Computed values

B substituting for one Si atom at a depth of 2.3 Å in Mo/Si-terminated tetragonal MoSi2(110)
functional: rev-vdW-DF2
remark: this method missed its lab check on pure metals
substitution energy (B taken from gaseous BH3 minus 3/2 H2, Si returned to solid Si): 0.49 eV
segregation energy (from the like site 4.5 Å deep, negative if this site is favored): -0.10 eV

F in place of one Ti atom 1.8 Å below the Si-terminated C54-TiSi2(111) surface, axes a < b < c, F relaxes off the site
functional: rev-vdW-DF2
remark: this method missed its lab check on pure metals; the clean surface is partly reconstructed; metastable, as the impurity lies lower away from the site
substitution energy (F taken from gaseous HF minus ½ H2, Ti returned to solid Ti): 2.74 eV
segregation energy (from the like site 4.7 Å deep, negative if this site is favored): -1.57 eV

Si_Mo in the outermost atomic layer of Mo(111)
functional: BEEF-vdW on rescaled rev-vdW-DF2 geometries
remark: the same calculation in rev-vdW-DF2 missed its lab check on pure metals
substitution energy (Si taken from solid Si, Mo returned to solid Mo): -1.56 eV
segregation energy (from the like site 5.2 Å deep, negative if this site is favored): -1.45 eV

I in place of one Al atom 1.1 Å below the Al-terminated Al3Ti(110) surface, I relaxes off the site
functional: RPBE on rescaled rev-vdW-DF2 geometries
remark: the same calculation in rev-vdW-DF2 missed its lab check on pure metals
substitution energy (I taken from gaseous HI minus ½ H2, Al returned to solid Al): 0.91 eV
segregation energy (from the like site 4.0 Å deep, negative if this site is favored): -1.93 eV

O_W in the outermost atomic layer of W(100), relaxed O position: off-site
functional: rev-vdW-DF2
remark: this method missed its lab check on pure metals; metastable, as the impurity lies lower away from the site
substitution energy (O taken from gaseous H2O minus H2, W returned to solid W): -0.89 eV
segregation energy (from the like site 4.6 Å deep, negative if this site is favored): -4.13 eV

single In_Ir defect on a site 4.6 Å under the stepped (211) surface of Ir
functional: RPBE on rescaled rev-vdW-DF2 geometries
remark: the same calculation in rev-vdW-DF2 missed its lab check on pure metals
substitution energy (In taken from gaseous InH3 minus 3/2 H2, Ir returned to solid Ir): -0.81 eV

single nickel atom substituted into the ruthenium lattice 4.2 Å beneath the (0001) face
functional: r²SCAN+rVV10 on rescaled rev-vdW-DF2 geometries
remark: the same calculation in rev-vdW-DF2 missed its lab check on pure metals
substitution energy (Ni taken from ferromagnetic solid Ni, Ru returned to solid Ru): 0.40 eV

single As_Rh defect on a site 0.7 Å under the stepped (211) surface of Rh
functional: RPBE on rescaled rev-vdW-DF2 geometries
remark: the same calculation in rev-vdW-DF2 missed its lab check on pure metals
substitution energy (As taken from gaseous AsH3 minus 3/2 H2, Rh returned to solid Rh): -1.81 eV
segregation energy (from the like site 4.5 Å deep, negative if this site is favored): -1.50 eV

one Ta atom replacing one Al atom 1.1 Å under the Al-terminated (110) face of Al3Ta
functional: BEEF-vdW on rescaled rev-vdW-DF2 geometries
remark: the same calculation in rev-vdW-DF2 missed its lab check on pure metals
substitution energy (Ta taken from solid Ta, Al returned to solid Al): 0.88 eV
segregation energy (from the like site 4.0 Å deep, negative if this site is favored): -0.05 eV

Ge_Si in CoSi(100) (Co/Si-terminated, site depth 3.0 Å)
functional: RPBE on rescaled rev-vdW-DF2 geometries
remark: the same calculation in rev-vdW-DF2 missed its lab check on pure metals; the clean slab may be magnetic
substitution energy (Ge taken from solid Ge, Si returned to solid Si): 1.00 eV

single nitrogen atom substituted into the copper lattice 2.5 Å beneath the (110) face, relaxed N position: off-site
functional: rev-vdW-DF2
remark: this method missed its lab check on pure metals; metastable, as a structure with a displaced host atom lies lower
substitution energy (N taken from gaseous NH3 minus 3/2 H2, Cu returned to solid Cu): 3.41 eV
segregation energy (from the like site 3.7 Å deep, negative if this site is favored): -0.07 eV

O_Si in NiSi(111) (Ni/Si-terminated, site depth 2.5 Å), shortest axis b, longest axis c, oxygen relaxes out of the lattice site
functional: rev-vdW-DF2
remark: this method missed its lab check on pure metals; a whole plane shifted sideways, so it may depend on the slab's size; metastable, as the impurity lies over 1 eV lower away from the site
substitution energy (O taken from gaseous H2O minus H2, Si returned to solid Si): 2.89 eV

one P atom replacing one Si atom 0.4 Å under the Si-terminated (021) face of ZrSi2, axes c < a < b
functional: BEEF-vdW on rescaled rev-vdW-DF2 geometries
remark: the same calculation in rev-vdW-DF2 missed its lab check on pure metals
substitution energy (P taken from gaseous PH3 minus 3/2 H2, Si returned to solid Si): -1.22 eV
segregation energy (from the like site 5.3 Å deep, negative if this site is favored): -0.80 eV

one Br atom filling a single Si vacancy in the top atomic layer of the Si-terminated (011) facet of PtSi, shortest axis b, longest axis c, bromine relaxes out of the lattice site
functional: BEEF-vdW on rescaled rev-vdW-DF2 geometries
remark: the same calculation in rev-vdW-DF2 missed its lab check on pure metals; metastable, as the impurity lies lower away from the site
substitution energy (Br taken from gaseous HBr minus ½ H2, Si returned to solid Si): -0.50 eV
segregation energy (from the like site 5.1 Å deep, negative if this site is favored): -3.70 eV

single B-for-Al substitution 2.2 Å under the mixed Al–Rh termination of RhAl(110)
functional: BEEF-vdW on rescaled rev-vdW-DF2 geometries
remark: the same calculation in rev-vdW-DF2 missed its lab check on pure metals
substitution energy (B taken from gaseous BH3 minus 3/2 H2, Al returned to solid Al): 1.72 eV
segregation energy (from the like site 4.3 Å deep, negative if this site is favored): -0.28 eV

Mg in place of one Si atom 0.4 Å below the Si-terminated TaSi2(10-12) surface
functional: RPBE on rescaled rev-vdW-DF2 geometries
remark: the same calculation in rev-vdW-DF2 missed its lab check on pure metals
substitution energy (Mg taken from solid Mg, Si returned to solid Si): 0.52 eV
segregation energy (from the like site 4.2 Å deep, negative if this site is favored): -1.05 eV

substitutional P at a top-layer Al site of the Al-terminated θ-CuAl2(001) surface
functional: RPBE on rescaled rev-vdW-DF2 geometries
remark: the same calculation in rev-vdW-DF2 missed its lab check on pure metals
substitution energy (P taken from gaseous PH3 minus 3/2 H2, Al returned to solid Al): 0.07 eV
segregation energy (from the like site 4.7 Å deep, negative if this site is favored): -0.74 eV

Nb on Ti's site in amorphous Ti42C17N41, mean over sites
functional: PBEsol on r²SCAN geometries
remark: not checked against measurements; a learned potential made the glass
substitution energy (against bulk Nb and bulk Ti): 0.88 eV

single hafnium atom substituted into the palladium lattice 4.5 Å beneath the (111) face
functional: rev-vdW-DF2
remark: this method missed its lab check on pure metals
substitution energy (Hf taken from solid Hf, Pd returned to solid Pd): -4.21 eV

C in place of one Co atom 0.7 Å below the Si-terminated CoSi2(111) surface
functional: BEEF-vdW on rescaled rev-vdW-DF2 geometries
remark: the same calculation in rev-vdW-DF2 missed its lab check on pure metals; the thin clean slab is slightly more stable with its upper planes slid
substitution energy (C taken from gaseous CH4 minus 2 H2, Co returned to ferromagnetic solid Co): 4.00 eV
segregation energy (from the like site 3.8 Å deep, negative if this site is favored): -0.34 eV

substitutional Mg on one Si site 0.5 Å below the Si-terminated (112) surface of tetragonal WSi2
functional: RPBE on rescaled rev-vdW-DF2 geometries
remark: the same calculation in rev-vdW-DF2 missed its lab check on pure metals
substitution energy (Mg taken from solid Mg, Si returned to solid Si): -0.01 eV
segregation energy (from the like site 4.4 Å deep, negative if this site is favored): -1.52 eV